Simulation summary

- zirconium tin sulfide ZrSnS$_4$ (P2/m, no. 10), freestanding sheet, layer count 3: PBE+D3(BJ) conduction band minimum below the vacuum level 6.37 eV
- AlBN$_2$ (R3m, no. 160), $\mathrm{V_{N}}^{0}$ (next to 1 Al and 3 B), 28-atom supercell: DFT-PBE average outward movement of the atoms coordinating the defect site 0.231 Å, greatest distance moved by any host atom 0.618 Å
- wurtzite SiGe: DFT-PBE cell parameter a 3.952 Å, c-axis lattice parameter 6.526 Å
- 2H-carborundum (P6$_3$mc, no. 186), $\mathrm{P_{C}}$, sublattice concentration 1/18: PBE+D3 (remark: doubtful: it includes the strain energy of another functional's geometry) substitutional energy 2.90 eV